According to r²SCAN+rVV10 with HSE06 band edges, an α-Ta(110) contact to PbFCl-type NdSF(001) (remark: this method failed a lab check: a barrier's change between two metals on one substrate; 4f levels left out) has an electron Schottky barrier of -0.28 eV and a hole Schottky barrier of 2.34 eV.
At the r²SCAN+rVV10 with HSE06 band edges level, an α-W(111) contact to apatite Ca5P3O12F(0001) (remark: this method failed a lab check: a barrier's change between two metals on one substrate) shows an electron Schottky barrier of 2.83 eV and a hole Schottky barrier of 4.71 eV.
According to r²SCAN+rVV10 with HSE06 band edges, a monoclinic Pt5Se4(001) contact to cubic ruthenium monosilicide (110) (remark: this method failed a lab check: a barrier's change between two metals on one substrate) has an electron Schottky barrier of 0.40 eV and a hole Schottky barrier of 0.29 eV.
At the r²SCAN+rVV10 with HSE06 band edges level, the silicon carbide (110) (zinc blende type)–aluminum(111) interface shows an electron Schottky barrier of 0.61 eV. When Al on SiC is measured, the Schottky barrier for electrons is 1.3 eV (300 K, n-type; average where reported values spread).
At the r²SCAN with HSE06 band edges level, a TiCr2/diamond(111) stack (remark: this method failed its lab check) shows an electron Schottky barrier of 3.98 eV and a hole Schottky barrier of 1.31 eV.
According to r²SCAN with HSE06 band edges, a Ta3Au/gallium arsenide (110) stack (remark: this method failed its lab check) has an electron Schottky barrier of 0.53 eV and a hole Schottky barrier of 0.70 eV.
At the r²SCAN+rVV10 with HSE06 band edges level, the carbon(111) (diamond type)–silver(001) interface shows an electron Schottky barrier of 3.69 eV.
According to r²SCAN with HSE06 band edges, a Ru2Si/silicon(100) stack (remark: this method failed its lab check) has an electron Schottky barrier of 0.69 eV and a hole Schottky barrier of 0.43 eV.
According to r²SCAN with HSE06 band edges, a lanthanum/indium phosphide (110) stack (remark: this method failed a lab check: a barrier's change between two contacts on one III–V crystal; this method failed a lab check: a barrier's change between two nitrides or other such compounds on Si or Ge) has an electron Schottky barrier of 0.21 eV and a hole Schottky barrier of 1.13 eV.
According to r²SCAN with HSE06 band edges, a CoPt3/gallium nitride (000-1) stack (remark: this method failed its lab check) has an electron Schottky barrier of 0.99 eV and a hole Schottky barrier of 2.16 eV.
At the r²SCAN+rVV10 with HSE06 band edges level, molybdenum diselenide monolayer contacted by magnesium(10-10) (remark: this method failed a lab check: a barrier's change between two contacts, against spectra) shows an electron Schottky barrier of 0.494 eV and a hole Schottky barrier of 1.312 eV.
According to r²SCAN with HSE06 band edges, an AuGa/gallium nitride (10-10) stack (remark: this method failed its lab check) has an electron Schottky barrier of 1.03 eV and a hole Schottky barrier of 2.13 eV.
According to r²SCAN+rVV10 with HSE06 band edges, an orthorhombic LaRh(010) contact to chalcopyrite-type CuPN2(101) (remark: this method failed a lab check: a barrier's change between two metals on one substrate) has an electron Schottky barrier of 1.85 eV and a hole Schottky barrier of 1.44 eV.
At the r²SCAN+rVV10 with HSE06 band edges level, a hexagonal ZrNi3(10-10) contact to orthorhombic disilicon dinitride oxide (010) (remark: this method failed a lab check: a barrier's change between two metals on one substrate) shows an electron Schottky barrier of 3.84 eV and a hole Schottky barrier of 2.81 eV.
At the r²SCAN+rVV10 with HSE06 band edges level, a cubic YMg(110) contact to orthorhombic yttrium fluoride (010) (remark: this method failed a lab check: a barrier's change between two metals on one substrate) shows an electron Schottky barrier of 2.64 eV and a hole Schottky barrier of 7.67 eV.
At the r²SCAN+rVV10 with HSE06 band edges level, P42/mnm Ti2N(210) on P63mc ZnO(10-10) (remark: this method failed a lab check: a barrier's change between two metals on one substrate) shows an electron Schottky barrier of -0.10 eV and a hole Schottky barrier of 2.62 eV.
According to r²SCAN+rVV10 with HSE06 band edges, a hexagonal manganese arsenide (10-10) contact to orthorhombic platinum dioxide (010) (remark: this method failed a lab check: a barrier's change between two metals on one substrate) has an electron Schottky barrier of 0.93 eV and a hole Schottky barrier of 1.18 eV.
According to r²SCAN with hybrid band edges, the amorphous Ga0.8Zr0.2O1.6/gallium nitride interface (remark: a learned potential made the glass; this method failed a lab check: barrier for electrons) has an electron tunneling barrier of 0.694 eV.
According to r²SCAN+rVV10 with HSE06 band edges, a rhombohedral Pt2Te3(0001) contact to zircon-type zirconium silicate (100) (remark: this method failed a lab check: a barrier's change between two metals on one substrate) has an electron Schottky barrier of 2.16 eV and a hole Schottky barrier of 4.33 eV.
At the r²SCAN+rVV10 with HSE06 band edges level, a L12 VRh3(111) contact to trigonal hafnium disulfide (0001) (remark: this method failed a lab check: a barrier's change between two metals on one substrate) shows an electron Schottky barrier of 0.27 eV and a hole Schottky barrier of 1.57 eV.
At the r²SCAN+rVV10 with HSE06 band edges level, the wurtzite-structured zinc oxide (11−20)–tungsten(110) interface shows an electron Schottky barrier of -0.17 eV. Measurements on W on ZnO find a Schottky barrier for electrons of 0.49 eV ((0001) face, UV ozone cleaned, air exposed; ideality factor 3.2, I-V).
At the r²SCAN with hybrid band edges level, the amorphous lanthanum yttrium oxide/4H-SiC interface (remark: a learned potential made the glass; this method failed a lab check: barrier for electrons) shows an electron tunneling barrier of -0.042 eV.
According to r²SCAN+rVV10 with HSE06 band edges, the wolframite-structured magnesium tungstate (010)–iridium(111) interface has an electron Schottky barrier of 1.21 eV.
According to r²SCAN+rVV10 with HSE06 band edges, Pbam Ru5Si3(110) on Cmm2 V2MoO8(010) (remark: this method failed a lab check: a barrier's change between two metals on one substrate) has an electron Schottky barrier of -0.08 eV and a hole Schottky barrier of 2.03 eV.
According to r²SCAN+rVV10 with HSE06 band edges, a cubic SrHg(110) contact to orthorhombic Ca3VN3(001) (remark: this method failed a lab check: a barrier's change between two metals on one substrate) has an electron Schottky barrier of 0.65 eV and a hole Schottky barrier of 1.26 eV.
At the r²SCAN+rVV10 with HSE06 band edges level, a hexagonal technetium(10-10) contact to rhombohedral KNdS2(10-14) (remark: this method failed a lab check: a barrier's change between two metals on one substrate; 4f levels left out) shows an electron Schottky barrier of 0.61 eV and a hole Schottky barrier of 2.46 eV.
According to r²SCAN+rVV10 with HSE06 band edges, a trigonal Ti3O(10-10) contact to rock-salt terbium nitride (100) (remark: this method failed a lab check: a barrier's change between two metals on one substrate; 4f levels left out) has an electron Schottky barrier of -0.25 eV and a hole Schottky barrier of 0.98 eV.
According to r²SCAN with HSE06 band edges, a V2Ga5/aluminum phosphide (001) stack (remark: this method failed its lab check) has an electron Schottky barrier of 0.64 eV and a hole Schottky barrier of 1.62 eV.
At the r²SCAN+rVV10 with HSE06 band edges level, the zirconia(100) (polar orthorhombic hafnia type)–rhodium(001) interface shows an electron Schottky barrier of 2.02 eV.
At the r²SCAN with HSE06 band edges level, MgIn on GaN(10-10) (remark: this method failed its lab check) shows an electron Schottky barrier of 0.93 eV and a hole Schottky barrier of 2.22 eV.
At the r2SCAN meta-GGA level, Sn_Si substitutional impurity at the Ti5Si3(10-11)∥Si(001) interface (1.69 × 10¹⁴ atoms per square centimeter) (remark: another sort of site lies lower; an idealized interface; this method failed its lab check) shows a ΦBn of 0.10 eV and a SBH for holes of 0.68 eV.
At the r²SCAN+rVV10 with HSE06 band edges level, the B-type pentoxide-structured tantalum pentoxide (111)–yttrium(0001) interface shows an electron Schottky barrier of 0.39 eV.